Computed values

crystal	symmetry	measured	method	bulk modulus [GPa]
Si2COS	Cc	-	MACE-MPA-0 (machine-learned potential)	49
Sc2InN3	I4/mmm	-	DFT-r2SCAN	203
ordered In0.5Ga0.5As0.75Sb0.25	Pmm2	-	PET-MAD-S 1.6 (machine-learned potential)	54
Cu2InGaW4O16	C2	-	CHGNet 0.3.0 (machine-learned potential)	104
AlGa2BP4	P-42m	-	PET-OMAD-S+D3(BJ) (machine-learned potential)	101
Pb4SnSe5	I4/mmm	-	PET-MAD-S 1.6 (machine-learned potential)	48
La4AsN3	Pm-3m	-	DFT-PBE	94
La6Ag2SiGeS14	P3	-	PET-MAD-S 1.6+D3(BJ) (machine-learned potential)	65
ordered SrHf0.5Zr0.5O3	C2/m	-	MACE-MPA-0 (machine-learned potential)	154
ordered Al0.5Ga0.5P0.25As0.5Sb0.25	Cm	-	MACE-MPA-0 (machine-learned potential)	67
Si2SnGe	Pmm2	-	DFT (LDA)	74
zinc-blende AlP	F-43m	bulk modulus 95 GPa	DFT (LDA)	87
Co5Ni3Ge5Si3	Pm	-	SevenNet-0 (machine-learned potential)	161
LaY3Ge2I4	Pm	-	PET-OMAD-S+D3(BJ) (machine-learned potential)	32
B3 magnesium monoxide	-	MgO (phase not stated): bulk modulus 160 GPa (single crystal, adiabatic, Birch-Murnaghan fit, shock-wave Hugoniot)	DFT (LDA)	132
Li4PCl	R-3m	-	MACE-MPA-0+D3(BJ) (machine-learned potential)	27
ordered W0.5Mo0.5Te2	Cm	-	PBE+D3(BJ)	48
SnSi2CGe2	Imm2	-	PET-MAD-S 1.6 (machine-learned potential)	94
ordered InSe0.5S0.5	R3m	-	MACE-MPA-0+D3(BJ) (machine-learned potential)	27
RuIr2NiAl4	R-3m	-	PET-OMat-S (machine-learned potential)	201
Fe3PtPd4Ni4	Pm	-	SevenNet-0 (machine-learned potential)	150
ordered Ga0.5Al0.5As0.75P0.25	Fmm2	-	PET-OMat-S (machine-learned potential)	67
ordered Si0.5Sn0.375Ge0.125	P-43m	-	PET-OMAD-S (machine-learned potential)	61
Hf2Ta2VC5	R3m	-	MACE-MPA-0 (machine-learned potential)	319